{"compound": "intermetallic Li2BeSn", "space_group": "#216", "method": "WC", "density of states within about 0.4 eV of the Fermi energy [states/eV per atom]": 0.054}
{"compound": "La2Si2O7", "space_group": "#12", "method": "MACE-MPA-0 (machine-learned potential)", "remark": "doubtful: the cell is unstable against strain in DFT", "Voigt–Reuss–Hill shear modulus [GPa]": 28.53, "Hill-averaged Young's modulus [GPa]": 78.91, "ν (Hill average)": 0.383, "longitudinal acoustic velocity (polycrystalline average) [km s⁻¹]": 5.781, "polycrystalline transverse sound velocity [km s⁻¹]": 2.518, "θ_D from elastic constants [K]": 343.6}
{"compound": "La2Mg2Sb2N", "space_group": "#139", "method": "r2SCAN", "average volume per atom [Å³ per atom]": 24.2}
{"compound": "Ir4Rh", "space_group": "R-3m", "system": "(10-11) surface, 4.7 Å film", "method": "vdW-DF-C09", "density of states within about 0.2 eV of the Fermi energy [states/eV per atom]": 1.517}